Compound  Symmetry  Case  Method  Remark  Electron effective mass [electron masses]
Bi₂SSb₂Te₅  R3m  +1% [112̄0] uniaxial strain  rev-vdW-DF2  doubtful: the gap is so narrow that the bands may be inverted  0.16